Computed values

crystal, case, method, remark, result
amorphous AlN, "reaction Al-N + H2O → Al-OH + H-N of one molecule with one Al-N bond, at one 1.86 Å bond picked for a low product, with the attacked Al bonded to 4 N, and the leaving N to 4 Al at angles of 94°, 101° and 139° to the bond", PBE0-D3(BJ) on r2SCAN+rVV10 geometries, a learned potential made the glass; the molecule falls apart with no barrier; the attacked bond doesn't fully break, calculated Γ-point band gap of the product supercell 4.66 eV
phosphosilicate glass with one P to eight Si (modelled as Si32P4O74), "reaction P=O + HF → P(F)-OH of one molecule with one P=O bond, at one 1.45 Å bond picked for a low transition state, with the attacked P bonded to 4 O, and the double bond's O to 1 P", PBE0-D3(BJ) on r2SCAN+rVV10 geometries, the glass is a bond-switching model; the highest of 2 saddles, calculated HOMO–LUMO gap of the transition-state cell at Γ 7.97 eV
glassy HfSiO4, "reaction Si-O + H2O → Si-OH + H-O of one molecule with one Si-O bond, scission of one typical 1.61 Å bond, first shell of attacked Si: 4 O, of departing O: 1 Si + 2 Hf, O-centered angles involving this bond 96° and 159°", PBE0-D3(BJ) on r2SCAN+rVV10 geometries, a learned potential made the glass, calculated HOMO–LUMO gap at Γ of the initial molecule-free cell 6.72 eV; calculated Γ-point band gap of the supercell in the pre-reaction complex 6.55 eV
amorphous Si3N4, "reaction Si-N + H2S → Si-SH + H-N of one molecule with one Si-N bond, at one 1.82 Å bond picked for a low transition state, with the attacked Si bonded to 4 N, and the leaving N to 3 Si at angles of 90° and 134° to the bond", PBE0-D3(BJ) on r2SCAN+rVV10 geometries, a learned potential made the glass, calculated HOMO–LUMO gap at Γ of the initial molecule-free cell 5.17 eV; calculated Γ-point band gap of the product supercell 5.25 eV
"a-SiBCN (8 at.% H, Si28B24N54C8H10 supercell)", "reaction Si-N + HF → Si-F + H-N of one molecule with one Si-N bond, for a single 1.8 Å bond selected for its low transition-state energy, attacked Si coordinated by 3 N and 1 C, leaving N by 3 Si at 100° and 107° to that bond", PBE0-D3(BJ) on r2SCAN+rVV10 geometries, the glass is a bond-switching model; this glass's gap and easiest reactions may be those of defects; the attacked bond doesn't fully break, calculated HOMO–LUMO gap of the transition-state cell at Γ 4.36 eV; calculated Γ-point band gap of the product supercell 4.33 eV
Si36N22C28H54 model of a-SiCN:H at 39 at% H, "reaction Si-C + HBr → Si-Br + H-C of one molecule with one Si-C bond, attack on Si bonded to 3 N and 1 C, cleaving one typical 1.89 Å bond to C that carries 2 H and 2 Si, at 107°, 110° and 115° to that bond", PBE0-D3(BJ) on r2SCAN+rVV10 geometries, the glass is a bond-switching model, calculated HOMO–LUMO gap at Γ of the initial molecule-free cell 5.46 eV
Si27C18O45H54 supercell representing low-k OSG (SiCOH) with 2 terminal methyls per 3 Si, "reaction Si-O + HCl → Si-Cl + H-O of one molecule with one Si-O bond, for one representative 1.62 Å Si–O bond, attacked Si coordinated by 3 O and 1 C, leaving O by 2 Si, Si–O–Si angle 150°", r2SCAN+rVV10, the glass is a bond-switching model, calculated HOMO–LUMO gap at Γ of the initial molecule-free cell 6.13 eV; calculated Γ-point band gap of the supercell in the pre-reaction complex 6.12 eV; calculated HOMO–LUMO gap of the transition-state cell at Γ 5.68 eV; calculated Γ-point band gap of the product supercell 6.09 eV
"SiO2 (amorphous, Si:OH = 6:1, model formula Si36O75H6)", "reaction Si-OH + HCl → Si-Cl + H2O of one molecule with one Si-OH bond, at one 1.62 Å bond selected for low product energy, attacked Si coordinated by 4 O, leaving O by 1 H and 1 Si, Si–O–H angle 124°", r2SCAN+rVV10, the glass is a bond-switching model, calculated HOMO–LUMO gap at Γ of the initial molecule-free cell 6.28 eV; calculated Γ-point band gap of the supercell in the pre-reaction complex 6.22 eV; calculated HOMO–LUMO gap of the transition-state cell at Γ 5.39 eV; calculated Γ-point band gap of the product supercell 6.31 eV
glassy InGaZnO4, "reaction In-O + H2O → In-OH + H-O of one molecule with one In-O bond, one 2.13 Å bond, chosen for its low-lying saddle point, between the attacked In (bonded to 5 O) and the leaving O (bonded to 1 Ga and 2 In, at 94° and 120° to the bond)", r2SCAN+rVV10, a learned potential made the glass, calculated HOMO–LUMO gap at Γ of the initial molecule-free cell 1.43 eV; calculated Γ-point band gap of the supercell in the pre-reaction complex 1.47 eV
glassy Si2N2O, "reaction Si-N + H2 → Si-H + H-N of one molecule with one Si-N bond, for one 1.77 Å Si–N bond chosen for its low-energy transition state, attacked Si coordinated by 4 N, leaving N by 3 Si, Si–N–Si angles 120° and 132° to that bond", PBE0-D3(BJ) on r2SCAN+rVV10 geometries, a learned potential made the glass; the highest of 2 saddles, calculated HOMO–LUMO gap of the transition-state cell at Γ 5.52 eV
glassy Ta2O5, "reaction Ta-O + NH3 → Ta-NH2 + H-O of one molecule with one Ta-O bond, for one 2.04 Å Ta–O bond chosen for its low-energy transition state, attacked Ta coordinated by 6 O, leaving O by 2 Ta, Ta–O–Ta angle 159°", PBE0-D3(BJ) on r2SCAN+rVV10 geometries, a learned potential made the glass, calculated HOMO–LUMO gap at Γ of the initial molecule-free cell 5.48 eV; calculated Γ-point band gap of the supercell in the pre-reaction complex 5.60 eV
hydrogenated amorphous silicon carbide (SiC:H) with 42% H (modelled as Si40C44H60), "reaction Si-C + H2O → Si-OH + H-C of one molecule with one Si-C bond, at one 1.88 Å bond picked as typical, with the attacked Si bonded to 4 C, and the leaving C to 2 H and 2 Si at angles of 107°, 108° and 111° to the bond", PBE0-D3(BJ) on r2SCAN+rVV10 geometries, the glass is a bond-switching model, calculated HOMO–LUMO gap at Γ of the initial molecule-free cell 4.32 eV; calculated Γ-point band gap of the supercell in the pre-reaction complex 4.32 eV; calculated HOMO–LUMO gap of the transition-state cell at Γ 4.33 eV; calculated Γ-point band gap of the product supercell 4.37 eV
"a-SiOCN (11 at.% H, Si40O40N18C10H14 supercell)", "reaction Si-N + HCl → Si-Cl + H-N of one molecule with one Si-N bond, one site chosen for a low-lying product: 1.75 Å bond, attacked Si with 2 O and 2 N neighbors, leaving N with 3 Si neighbors, angles to the bond 125° and 126°", PBE0-D3(BJ) on r2SCAN+rVV10 geometries, the glass is a bond-switching model, calculated HOMO–LUMO gap at Γ of the initial molecule-free cell 6.04 eV; calculated Γ-point band gap of the supercell in the pre-reaction complex 6.04 eV; calculated Γ-point band gap of the product supercell 6.07 eV
glassy Zr2Al2O7, "reaction Zr-O + HF → Zr-F + H-O of one molecule with one Zr-O bond, at a representative 2.28 Å Zr–O bond, with the attacked Zr coordinated by 8 O, and the leaving O by 2 Al and 2 Zr at 99°, 102° and 135° to that bond", r2SCAN+rVV10, a learned potential made the glass; the molecule falls apart with no barrier; the attacked bond doesn't fully break, calculated Γ-point band gap of the product supercell 3.86 eV
glassy SrTiO3, "reaction Ti-O + H2O → Ti-OH + H-O of one molecule with one Ti-O bond, for cleavage of one 1.96 Å bond chosen for its low final-state energy, with attack on Ti bound to 5 O and the leaving O bridging 2 Ti and 1 Sr at 103° and 121° to the cleaved bond", PBE0-D3(BJ) on r2SCAN+rVV10 geometries, a learned potential made the glass, calculated HOMO–LUMO gap at Γ of the initial molecule-free cell 5.65 eV; calculated Γ-point band gap of the supercell in the pre-reaction complex 5.60 eV
amorphous Al2O3, "reaction Al-O + H2O → Al-OH + H-O of one molecule with one Al-O bond, at one 1.72 Å bond picked for a low transition state, with the attacked Al bonded to 4 O, and the leaving O to 3 Al at angles of 127° and 148° to the bond", r2SCAN+rVV10, a learned potential made the glass; the attacked bond doesn't fully break; a higher saddle may lie on the way, calculated HOMO–LUMO gap of the transition-state cell at Γ 4.54 eV
organosilicate glass (SiCOH) with CH3/Si = 1 (Si22C22O33H66 model), "reaction Si-CH3 + NH3 → Si-NH2 + CH4 of one molecule with one Si-CH3 bond, attack on Si bonded to 3 O and 1 C, cleaving one typical 1.83 Å bond to C that carries 3 H and 1 Si, at 110°, 111° and 111° to that bond", r2SCAN+rVV10, the glass is a bond-switching model; the molecule splits at another bond first, calculated Γ-point band gap of the product supercell 5.10 eV
amorphous Na2Si2O5, "reaction Si-O + H2O → Si-OH + H-O of one molecule with one Si-O bond, at one 1.57 Å bond picked for a low transition state, with the attacked Si bonded to 4 O, and the leaving O to 1 Si and 3 Na at angles of 119°, 119° and 120° to the bond", PBE0-D3(BJ) on r2SCAN+rVV10 geometries, a learned potential made the glass, calculated HOMO–LUMO gap at Γ of the initial molecule-free cell 6.00 eV; calculated Γ-point band gap of the supercell in the pre-reaction complex 5.98 eV
glassy HfAl2O5, "reaction Al-O + NH3 → Al-NH2 + H-O of one molecule with one Al-O bond, scission of one typical 1.79 Å bond, first shell of attacked Al: 4 O, of departing O: 1 Al + 2 Hf, O-centered angles involving this bond 120° and 128°", PBE0-D3(BJ) on r2SCAN+rVV10 geometries, a learned potential made the glass, calculated HOMO–LUMO gap at Γ of the initial molecule-free cell 6.43 eV; calculated Γ-point band gap of the supercell in the pre-reaction complex 6.38 eV
"SiOₓ glass (x = 1.75, simulated as Si40O70)", "reaction Si-O + NH3 → Si-NH2 + H-O of one molecule with one Si-O bond, for one 1.63 Å Si–O bond chosen for its low-energy transition state, attacked Si coordinated by 4 O, leaving O by 2 Si, Si–O–Si angle 137°", PBE0-D3(BJ) on r2SCAN+rVV10 geometries, the glass is a bond-switching model, calculated HOMO–LUMO gap at Γ of the initial molecule-free cell 6.54 eV; calculated Γ-point band gap of the supercell in the pre-reaction complex 6.58 eV; calculated HOMO–LUMO gap of the transition-state cell at Γ 6.62 eV; calculated Γ-point band gap of the product supercell 6.64 eV
densified form of amorphous SiO2, "reaction Si-O + HF → Si-F + H-O of one molecule with one Si-O bond, for one representative 1.63 Å Si–O bond, attacked Si coordinated by 4 O, leaving O by 2 Si, Si–O–Si angle 131°", r2SCAN+rVV10, the glass is a bond-switching model; the highest of 2 saddles, calculated HOMO–LUMO gap of the transition-state cell at Γ 6.09 eV
amorphous sp² network of BN, "reaction B-N + NH3 → B-NH2 + H-N of one molecule with one B-N bond, one representative bond, d(B–N) = 1.5 Å, forming ∠B–N–B = 114° and 115°, attacked B bound to 3 N, leaving N to 3 B", r2SCAN+rVV10, the glass is a bond-switching model, calculated HOMO–LUMO gap at Γ of the initial molecule-free cell 2.40 eV; calculated Γ-point band gap of the supercell in the pre-reaction complex 2.34 eV; calculated Γ-point band gap of the product supercell 2.45 eV
borophosphosilicate glass with three B and two P to 14 Si (modelled as Si28B6P4O75), "reaction P=O + HF → P(F)-OH of one molecule with one P=O bond, at one 1.46 Å bond picked for a low transition state and for a low product, with the attacked P bonded to 4 O, and the double bond's O to 1 P", PBE0-D3(BJ) on r2SCAN+rVV10 geometries, the glass is a bond-switching model, calculated HOMO–LUMO gap at Γ of the initial molecule-free cell 7.63 eV; calculated Γ-point band gap of the supercell in the pre-reaction complex 7.75 eV; calculated Γ-point band gap of the product supercell 7.91 eV
glassy Al3O3N, "reaction Al-N + H2O → Al-OH + H-N of one molecule with one Al-N bond, for cleavage of one typical Al–N bond of length 1.82 Å, Al center bound to 2 O and 2 N, departing N bound to 4 Al, angles at N of 106°, 115° and 127° to the bond", PBE0-D3(BJ) on r2SCAN+rVV10 geometries, a learned potential made the glass; the attacked bond doesn't fully break, calculated HOMO–LUMO gap of the transition-state cell at Γ 5.69 eV; calculated Γ-point band gap of the product supercell 5.59 eV
glassy MgSiO3, "reaction Si-O + HF → Si-F + H-O of one molecule with one Si-O bond, for cleavage of one 1.62 Å bond chosen for its low final-state energy, with attack on Si bound to 4 O and the leaving O bridging 1 Si and 2 Mg at 91° and 170° to the cleaved bond", PBE0-D3(BJ) on r2SCAN+rVV10 geometries, a learned potential made the glass, calculated HOMO–LUMO gap at Γ of the initial molecule-free cell 6.18 eV
amorphous SiN:H containing 20 at.% hydrogen (modeled as Si44N62H26), "reaction Si-N + HBr → Si-Br + H-N of one molecule with one Si-N bond, one 1.74 Å bond, chosen for its low-lying saddle point, between the attacked Si (bonded to 4 N) and the leaving N (bonded to 1 H and 2 Si, at 115° and 124° to the bond)", r2SCAN+rVV10, the glass is a bond-switching model; the molecule falls apart with no barrier; the attacked bond doesn't fully break, calculated Γ-point band gap of the product supercell 3.91 eV
Si46N32C26H28 model of a-SiCN:H at 21 at% H, "reaction Si-H + HF → Si-F + H2 of one molecule with one Si-H bond, at one 1.49 Å bond picked as typical, with the attacked Si bonded to H at 1.49, N at 1.80, C at 1.88 and C at 1.96 Å, and the leaving H to 1 Si", PBE0-D3(BJ) on r2SCAN+rVV10 geometries, the glass is a bond-switching model; this glass's gap and easiest reactions may be those of defects, calculated HOMO–LUMO gap at Γ of the initial molecule-free cell 3.17 eV; calculated Γ-point band gap of the supercell in the pre-reaction complex 3.06 eV; calculated HOMO–LUMO gap of the transition-state cell at Γ 2.89 eV; calculated Γ-point band gap of the product supercell 3.18 eV
glassy TiSi2O6, "reaction Ti-O + H2O → Ti-OH + H-O of one molecule with one Ti-O bond, scission of one typical 1.8 Å bond, first shell of attacked Ti: 5 O, of departing O: 1 Si + 1 Ti, O-centered angle involving this bond 123°", PBE0-D3(BJ) on r2SCAN+rVV10 geometries, a learned potential made the glass, calculated HOMO–LUMO gap at Γ of the initial molecule-free cell 5.93 eV; calculated Γ-point band gap of the supercell in the pre-reaction complex 5.88 eV
fluorosilicate glass (SiOF) with 7% F (modelled as Si36F8O68), "reaction Si-O + NH3 → Si-NH2 + H-O of one molecule with one Si-O bond, at one 1.61 Å bond picked for a low transition state, with the attacked Si bonded to 1 F and 3 O, and the leaving O to 2 Si at an angle of 135° to the bond", r2SCAN+rVV10, the glass is a bond-switching model, calculated HOMO–LUMO gap at Γ of the initial molecule-free cell 6.39 eV; calculated Γ-point band gap of the supercell in the pre-reaction complex 5.92 eV; calculated HOMO–LUMO gap of the transition-state cell at Γ 5.44 eV; calculated Γ-point band gap of the product supercell 5.01 eV
amorphous LaAlO3, "reaction La-O + NH3 → La-NH2 + H-O of one molecule with one La-O bond, at one 2.79 Å bond picked for a low transition state, with the attacked La bonded to 6 O, and the leaving O to 4 La at angles of 87°, 127° and 130° to the bond", PBE0-D3(BJ) on r2SCAN+rVV10 geometries, a learned potential made the glass, calculated HOMO–LUMO gap at Γ of the initial molecule-free cell 6.04 eV; calculated Γ-point band gap of the supercell in the pre-reaction complex 6.07 eV
glassy TiO2, "reaction Ti-O + NH3 → Ti-NH2 + H-O of one molecule with one Ti-O bond, for one 1.92 Å Ti–O bond chosen for its low-energy transition state, attacked Ti coordinated by 5 O, leaving O by 3 Ti, Ti–O–Ti angles 105° and 114° to that bond", PBE0-D3(BJ) on r2SCAN+rVV10 geometries, a learned potential made the glass, calculated HOMO–LUMO gap at Γ of the initial molecule-free cell 4.96 eV; calculated Γ-point band gap of the supercell in the pre-reaction complex 4.94 eV
silicon-rich hydrogenated amorphous silicon nitride (SiN:H) with 13% H (modelled as Si52N56H16), "reaction Si-H + H2O → Si-OH + H2 of one molecule with one Si-H bond, at one 1.49 Å bond picked for a low transition state, with the attacked Si bonded to 1 H, 2 N and 1 Si, and the leaving H to 1 Si", PBE0-D3(BJ) on r2SCAN+rVV10 geometries, the glass is a bond-switching model, calculated HOMO–LUMO gap at Γ of the initial molecule-free cell 4.08 eV; calculated Γ-point band gap of the supercell in the pre-reaction complex 4.15 eV; calculated HOMO–LUMO gap of the transition-state cell at Γ 4.12 eV; calculated Γ-point band gap of the product supercell 4.08 eV